First-principles data

[Boltzmann equation in PET-OMat, on a structure that the potential relaxed and DFT didn't] monoclinic Pb3BiNiNb3O13 (space group Pc, #7), temperature: 300: mean lattice thermal conductivity at 300 K by the Boltzmann equation in a learned potential = 0.99 W/(m K), lattice thermal conductivity in its best direction at 300 K by the Boltzmann equation in a learned potential = 1.10 W/(m K), lattice thermal conductivity in its worst direction at 300 K by the Boltzmann equation in a learned potential = 0.90 W/(m K), ratio of the best direction's lattice thermal conductivity to the worst's at 300 K by the Boltzmann equation in a learned potential = 1.23, mean lattice thermal conductivity with one isotope of each element at 300 K by the Boltzmann equation in a learned potential = 0.99 W/(m K), mean width of the phonons, as a share of their frequency, at 300 K by the Boltzmann equation in a learned potential = 4.93 %
[Boltzmann equation in PET-MAD, on a structure that the potential relaxed and DFT didn't] orthorhombic BaSi2O5 (space group Pnma, #62), temperature: 300: mean lattice thermal conductivity at 300 K by the Boltzmann equation in a learned potential = 2.39 W/(m K), lattice thermal conductivity in its best direction at 300 K by the Boltzmann equation in a learned potential = 2.79 W/(m K), lattice thermal conductivity in its worst direction at 300 K by the Boltzmann equation in a learned potential = 1.66 W/(m K), ratio of the best direction's lattice thermal conductivity to the worst's at 300 K by the Boltzmann equation in a learned potential = 1.68, mean lattice thermal conductivity with one isotope of each element at 300 K by the Boltzmann equation in a learned potential = 2.40 W/(m K), mean width of the phonons, as a share of their frequency, at 300 K by the Boltzmann equation in a learned potential = 3.01 %
[Boltzmann equation in PET-MAD, on a structure that the potential relaxed and DFT didn't] cubic K4Sr12Sn7Bi12 (space group P-43n, #218), temperature: 300: mean lattice thermal conductivity at 300 K by the Boltzmann equation in a learned potential = 0.23 W/(m K), lattice thermal conductivity in its best direction at 300 K by the Boltzmann equation in a learned potential = 0.23 W/(m K), lattice thermal conductivity in its worst direction at 300 K by the Boltzmann equation in a learned potential = 0.23 W/(m K), ratio of the best direction's lattice thermal conductivity to the worst's at 300 K by the Boltzmann equation in a learned potential = 1.00, mean lattice thermal conductivity with one isotope of each element at 300 K by the Boltzmann equation in a learned potential = 0.23 W/(m K), mean width of the phonons, as a share of their frequency, at 300 K by the Boltzmann equation in a learned potential = 5.76 %
[Boltzmann equation in PET-MAD, on a structure that the potential relaxed and DFT didn't] orthorhombic RbBaSb (space group Pnma, #62), temperature: 300: mean lattice thermal conductivity at 300 K by the Boltzmann equation in a learned potential = 0.91 W/(m K), lattice thermal conductivity in its best direction at 300 K by the Boltzmann equation in a learned potential = 1.03 W/(m K), lattice thermal conductivity in its worst direction at 300 K by the Boltzmann equation in a learned potential = 0.68 W/(m K), ratio of the best direction's lattice thermal conductivity to the worst's at 300 K by the Boltzmann equation in a learned potential = 1.52, mean lattice thermal conductivity with one isotope of each element at 300 K by the Boltzmann equation in a learned potential = 0.91 W/(m K), mean width of the phonons, as a share of their frequency, at 300 K by the Boltzmann equation in a learned potential = 2.30 %
[Boltzmann equation in PET-MAD, on a structure that the potential relaxed and DFT didn't] CaAs2O6 (space group P-31m), temperature: 300: mean lattice thermal conductivity at 300 K by the Boltzmann equation in a learned potential = 17.56 W/(m K), lattice thermal conductivity in its best direction at 300 K by the Boltzmann equation in a learned potential = 22.44 W/(m K), lattice thermal conductivity in its worst direction at 300 K by the Boltzmann equation in a learned potential = 7.79 W/(m K), ratio of the best direction's lattice thermal conductivity to the worst's at 300 K by the Boltzmann equation in a learned potential = 2.88, mean lattice thermal conductivity with one isotope of each element at 300 K by the Boltzmann equation in a learned potential = 17.72 W/(m K), mean width of the phonons, as a share of their frequency, at 300 K by the Boltzmann equation in a learned potential = 0.85 %
[Boltzmann equation in PET-MAD, on a structure that the potential relaxed and DFT didn't] triclinic CuIn7Se10 (space group P1, #1), temperature: 300: mean lattice thermal conductivity at 300 K by the Boltzmann equation in a learned potential = 1.20 W/(m K), lattice thermal conductivity in its best direction at 300 K by the Boltzmann equation in a learned potential = 1.44 W/(m K), lattice thermal conductivity in its worst direction at 300 K by the Boltzmann equation in a learned potential = 0.96 W/(m K), ratio of the best direction's lattice thermal conductivity to the worst's at 300 K by the Boltzmann equation in a learned potential = 1.50, mean lattice thermal conductivity with one isotope of each element at 300 K by the Boltzmann equation in a learned potential = 1.20 W/(m K), mean width of the phonons, as a share of their frequency, at 300 K by the Boltzmann equation in a learned potential = 2.17 %
[Boltzmann equation in PET-MAD, on a structure that the potential relaxed and DFT didn't] rhombohedral Ga3O3N (space group R-3m, #166), temperature: 300: mean lattice thermal conductivity at 300 K by the Boltzmann equation in a learned potential = 14.94 W/(m K), lattice thermal conductivity in its best direction at 300 K by the Boltzmann equation in a learned potential = 16.81 W/(m K), lattice thermal conductivity in its worst direction at 300 K by the Boltzmann equation in a learned potential = 14.01 W/(m K), ratio of the best direction's lattice thermal conductivity to the worst's at 300 K by the Boltzmann equation in a learned potential = 1.20, mean lattice thermal conductivity with one isotope of each element at 300 K by the Boltzmann equation in a learned potential = 15.14 W/(m K), mean width of the phonons, as a share of their frequency, at 300 K by the Boltzmann equation in a learned potential = 1.96 %
[Boltzmann equation in PET-MAD, on a structure that the potential relaxed and DFT didn't] tetragonal NaCa2YO4 (space group I-4m2, #119), temperature: 300: mean lattice thermal conductivity at 300 K by the Boltzmann equation in a learned potential = 9.83 W/(m K), lattice thermal conductivity in its best direction at 300 K by the Boltzmann equation in a learned potential = 10.53 W/(m K), lattice thermal conductivity in its worst direction at 300 K by the Boltzmann equation in a learned potential = 8.43 W/(m K), ratio of the best direction's lattice thermal conductivity to the worst's at 300 K by the Boltzmann equation in a learned potential = 1.25, mean lattice thermal conductivity with one isotope of each element at 300 K by the Boltzmann equation in a learned potential = 9.86 W/(m K), mean width of the phonons, as a share of their frequency, at 300 K by the Boltzmann equation in a learned potential = 2.25 %
[Boltzmann equation in PET-MAD, on a structure that the potential relaxed and DFT didn't] trigonal LaAlTeO6 (space group P312, #149), temperature: 300: mean lattice thermal conductivity at 300 K by the Boltzmann equation in a learned potential = 8.40 W/(m K), lattice thermal conductivity in its best direction at 300 K by the Boltzmann equation in a learned potential = 8.62 W/(m K), lattice thermal conductivity in its worst direction at 300 K by the Boltzmann equation in a learned potential = 7.96 W/(m K), ratio of the best direction's lattice thermal conductivity to the worst's at 300 K by the Boltzmann equation in a learned potential = 1.08, mean lattice thermal conductivity with one isotope of each element at 300 K by the Boltzmann equation in a learned potential = 8.45 W/(m K), mean width of the phonons, as a share of their frequency, at 300 K by the Boltzmann equation in a learned potential = 1.14 %
[Boltzmann equation in PET-OMat, on a structure that the potential relaxed and DFT didn't] NaMoO2 (space group R-3m), temperature: 300 (remark: without scattering by spins): mean lattice thermal conductivity at 300 K by the Boltzmann equation in a learned potential = 14.63 W/(m K), lattice thermal conductivity in its best direction at 300 K by the Boltzmann equation in a learned potential = 19.54 W/(m K), lattice thermal conductivity in its worst direction at 300 K by the Boltzmann equation in a learned potential = 4.81 W/(m K), ratio of the best direction's lattice thermal conductivity to the worst's at 300 K by the Boltzmann equation in a learned potential = 4.06, mean lattice thermal conductivity with one isotope of each element at 300 K by the Boltzmann equation in a learned potential = 15.29 W/(m K), lattice thermal conductivity along a at 300 K by the Boltzmann equation in a learned potential = 19.54 W/(m K)
[Boltzmann equation in PET-MAD, on a structure that the potential relaxed and DFT didn't] monoclinic Cs4K2Ti2O7 (space group P21/c, #14), temperature: 300: mean lattice thermal conductivity at 300 K by the Boltzmann equation in a learned potential = 0.54 W/(m K), lattice thermal conductivity in its best direction at 300 K by the Boltzmann equation in a learned potential = 0.60 W/(m K), lattice thermal conductivity in its worst direction at 300 K by the Boltzmann equation in a learned potential = 0.44 W/(m K), ratio of the best direction's lattice thermal conductivity to the worst's at 300 K by the Boltzmann equation in a learned potential = 1.36, mean lattice thermal conductivity with one isotope of each element at 300 K by the Boltzmann equation in a learned potential = 0.54 W/(m K), mean width of the phonons, as a share of their frequency, at 300 K by the Boltzmann equation in a learned potential = 6.85 %
[Boltzmann equation in PET-MAD, on a structure that the potential relaxed and DFT didn't] orthorhombic NaAg3Si2O6 (space group Pca21, #29), temperature: 300: mean lattice thermal conductivity at 300 K by the Boltzmann equation in a learned potential = 0.98 W/(m K), lattice thermal conductivity in its best direction at 300 K by the Boltzmann equation in a learned potential = 1.45 W/(m K), lattice thermal conductivity in its worst direction at 300 K by the Boltzmann equation in a learned potential = 0.71 W/(m K), ratio of the best direction's lattice thermal conductivity to the worst's at 300 K by the Boltzmann equation in a learned potential = 2.04, mean lattice thermal conductivity with one isotope of each element at 300 K by the Boltzmann equation in a learned potential = 0.99 W/(m K), mean width of the phonons, as a share of their frequency, at 300 K by the Boltzmann equation in a learned potential = 5.48 %
[Boltzmann equation in PET-MAD, on a structure that the potential relaxed and DFT didn't] monoclinic ScSbS3 (space group P21/m, #11), temperature: 300: mean lattice thermal conductivity at 300 K by the Boltzmann equation in a learned potential = 3.08 W/(m K), lattice thermal conductivity in its best direction at 300 K by the Boltzmann equation in a learned potential = 6.58 W/(m K), lattice thermal conductivity in its worst direction at 300 K by the Boltzmann equation in a learned potential = 0.96 W/(m K), ratio of the best direction's lattice thermal conductivity to the worst's at 300 K by the Boltzmann equation in a learned potential = 6.83, mean lattice thermal conductivity with one isotope of each element at 300 K by the Boltzmann equation in a learned potential = 3.09 W/(m K), mean width of the phonons, as a share of their frequency, at 300 K by the Boltzmann equation in a learned potential = 2.05 %
[Boltzmann equation in PET-MAD, on a structure that the potential relaxed and DFT didn't] monoclinic NaLi2BaYCd2Sb4 (space group P21/m, #11), temperature: 300: mean lattice thermal conductivity at 300 K by the Boltzmann equation in a learned potential = 0.85 W/(m K), lattice thermal conductivity in its best direction at 300 K by the Boltzmann equation in a learned potential = 1.03 W/(m K), lattice thermal conductivity in its worst direction at 300 K by the Boltzmann equation in a learned potential = 0.67 W/(m K), ratio of the best direction's lattice thermal conductivity to the worst's at 300 K by the Boltzmann equation in a learned potential = 1.53, mean lattice thermal conductivity with one isotope of each element at 300 K by the Boltzmann equation in a learned potential = 0.85 W/(m K), mean width of the phonons, as a share of their frequency, at 300 K by the Boltzmann equation in a learned potential = 5.97 %
[Boltzmann equation in PET-OMat, on a structure that the potential relaxed and DFT didn't] CaV2O5 (space group Pmmn), temperature: 300: mean lattice thermal conductivity at 300 K by the Boltzmann equation in a learned potential = 3.90 W/(m K), lattice thermal conductivity in its best direction at 300 K by the Boltzmann equation in a learned potential = 4.94 W/(m K), lattice thermal conductivity in its worst direction at 300 K by the Boltzmann equation in a learned potential = 2.69 W/(m K), ratio of the best direction's lattice thermal conductivity to the worst's at 300 K by the Boltzmann equation in a learned potential = 1.84, mean lattice thermal conductivity with one isotope of each element at 300 K by the Boltzmann equation in a learned potential = 3.92 W/(m K), mean width of the phonons, as a share of their frequency, at 300 K by the Boltzmann equation in a learned potential = 2.40 %
[Boltzmann equation in PET-MAD, on a structure that the potential relaxed and DFT didn't] Be2GeS4 (space group P-42m), temperature: 300, grain: 20: mean lattice thermal conductivity at 300 K by the Boltzmann equation in a learned potential = 30.45 W/(m K), lattice thermal conductivity in its best direction at 300 K by the Boltzmann equation in a learned potential = 34.55 W/(m K), lattice thermal conductivity in its worst direction at 300 K by the Boltzmann equation in a learned potential = 28.40 W/(m K), ratio of the best direction's lattice thermal conductivity to the worst's at 300 K by the Boltzmann equation in a learned potential = 1.22, mean lattice thermal conductivity with one isotope of each element at 300 K by the Boltzmann equation in a learned potential = 33.58 W/(m K), mean width of the phonons, as a share of their frequency, at 300 K by the Boltzmann equation in a learned potential = 0.50 %